Simulation summary

[r²SCAN] Ti₂Zn [No. 63]: position of the reflectivity dip = 400 nm, reflectance at the dip minimum = 45 %
[r²SCAN] Zr₅CuIn₄ [No. 123]: position of the reflectivity dip = 480 nm, reflectance at the dip minimum = 44 %